Calculated properties

La$_2$Rh$_8$As (Amm2, no. 38) was studied in r2SCAN meta-GGA, where its DOS at E$_F$ equals 1.00 per eV per atom.
Within r2SCAN meta-GGA, Ruddlesden–Popper Na$_2$Eu$_2$Ti$_3$O$_{10}$ is found to have a transport spin polarization P$_t$ of 100 %.
Within r²SCAN+rVV10, AgInTiTe$_3$ (P2$_1$/m, no. 11) is found to have a principal EFG component V$_{zz}$ at the Ag site of -0.91 ×10²¹ V/m², a η$_Q$(Ag) of 0.15, a principal EFG component V$_{zz}$ at the In site of 3.43 ×10²¹ V/m², a η$_Q$(In) of 0.59, an absolute value of eQV_zz/h at the indium nucleus of 63.9 MHz and a highest In NQR frequency of 10.4 MHz.
Within r²SCAN+rVV10, CdPoAt (C2/m) is found to have an average net Bader charge per Cd atom of 0.56 e, an average net Bader charge per Po atom of -0.17 e and an average net Bader charge per At atom of -0.39 e.
Sm3GaO6 (Cmc21) was studied in r2SCAN meta-GGA, where its electron effective mass equals 0.49 m_e.
CrPt9Al2 (P4/mmm) was studied in r2SCAN meta-GGA, where its elastic shear modulus equals 92.5 GPa, its tensile modulus equals 246 GPa, its Poisson's ratio equals 0.33, its theoretical density equals 17.5 g/cc, its K equals 243 GPa and its A$_U$ equals 0.24.
Sc$_5$MgGa$_3$ (P6$_3$/mcm, no. 193) was studied in r2SCAN meta-GGA, where its maximum sphere-projected spin moment equals 0.35 Bohr magnetons.
HfMn$_2$Pt$_8$ (C2/m, no. 12) was studied in r2SCAN meta-GGA, where its Hf 5d PDOS at E$_F$ (states/eV/Hf atom) equals 0.46, its Mn 3d PDOS at E$_F$ (states/eV/Mn atom) equals 0.24 and its Pt 5d PDOS at E$_F$ (states/eV/Pt atom) equals 0.58.